Simulation summary

fcc lanthanum in Fm-3m, #225, (001) facet, 5.1 Å thick film
functional: GGA-PBE
WF: 2.81 eV
experimental value: La (A3 (hexagonal), P63/mmc): work function 3.3 eV (thermionic emission)

Al8AgCuNi6 in Cmmm, #65
functional: GGA-PBE
remark: doubtful: it includes the strain energy of another functional's geometry
enthalpy of formation: -0.49 eV per atom

LuSc3S4 in Pm-3m
functional: MACE-MPA-0 (machine-learned potential)
Voigt–Reuss–Hill shear modulus: 56.39 GPa
E_Hill: 143.0 GPa
highest Γ-point phonon frequency of the simulation cell: 299.6 cm-1
mixing energy relative to ScS and LuS in the Fm-3m structure: 10.25 meV per atom
Poisson's ratio from the Hill-averaged bulk and shear moduli: 0.268
polycrystalline longitudinal sound velocity: 5.968 km/s

TaCu3SeS3 in R3m, #160
functional: GGA-PBEsol
polycrystalline longitudinal sound velocity: 3.798 km/s
aggregate shear-wave velocity V_S: 2.208 km/s
Debye temperature Θ_D from the average sound velocity: 266.4 K

ordered Sc0.5Ga0.5N in R-3m, #166, neutral O interstitial defect (O_i), relative to the pure elements, supercell of 28 atoms
functional: SCAN
remark: doubtful: it includes the strain energy of another functional's geometry
defect formation energy: 0.34 eV

ordered InAs0.5Sb0.5 in P3m1, #156, (11-20) facet, 6.7 Å thick film
functional: GGA-PBEsol
VBM depth below vacuum: 5.02 eV

NiCoSi4 in R-3m, #166, Ga atom occupying a Co lattice site (Ga_Co), site fraction 1/4
functional: MACE-MPA-0 (machine-learned potential)
substitution energy: 3.47 eV

NbScSi2 in Pmn2_1, #31
functional: PET-OMat-S (machine-learned potential)
average volume per atom: 16.6 Å³/atom

ordered In0.5Ga0.5S in P-6m2, #187, Br atom occupying a S lattice site (Br_S) (next to 3 In), 6.25% Br-doped
functional: PBEsol+D3(BJ)
remark: doubtful: the moment doesn't fit the electron count, so bands are partly filled on this k-mesh
calculated widest band gap in the vicinity of the Fermi level: 0.315 eV
calculated occupied-unoccupied gap: 0.000 eV

ordered Cd0.5Hg0.5S in P3m1, #156, As atom occupying a S lattice site (As_S) (next to 1 Cd and 3 Hg), site fraction 1/18
functional: PW91
remark: doubtful
total spin magnetic moment of the cell: 0.500 μ_B
maximum local spin moment: 0.067 μ_B

AlGa3P2As2 in Cm, #8, (010) facet, 5.9 Å thick film
functional: r²SCAN
E_vac − E_CBM: 4.96 eV

ordered Sn0.5Si0.5O2 in P2_1/c, #14, (010) facet, 9.1 Å thick film
functional: GGA-PBEsol
surface energy: 1.11 J m⁻²

HfTiO4 in P21, (100) surface, 14.6 Å film
functional: PW91
VBM depth below vacuum: 7.34 eV

Na4Ni2AlGaF14 in C2/m
functional: optB88-vdW
remark: not the ground state; doubtful
hole effective mass (harmonic mean over directions): 7.888 m₀

GaAlBi2 in P-4m2, Ge substituting for Ga, 1 in 8
functional: GGA-PBEsol
a-axis length: 4.498 Å
c-axis length: 6.353 Å
average nearest-neighbor distance at the 4-coordinate dopant site: 2.780 Å
atomic volume change ΔΩ/Ω_0: 0.479 %

Pt2PdLi2SN8 in C2/m, #12
functional: r²SCAN
enthalpy of formation: 0.70 eV per atom